Calculations on Fe_Li in ferroelectric TaLiO3 (space group R3c) with DD-RSH-CAM yield a distance from the Fe atom to its nearest neighbour, O (charge +1) of 2.08 Å, a displacement of the Fe atom from the lattice site (charge +1) of 0.11 Å, a distance from the Fe atom to its nearest neighbour, O (charge 0) of 2.02 Å, a displacement of the Fe atom from the lattice site (charge 0) of 0.14 Å, a distance from the Fe atom to its nearest neighbour, O (charge -1) of 2.05 Å and a displacement of the Fe atom from the lattice site (charge -1) of 0.14 Å.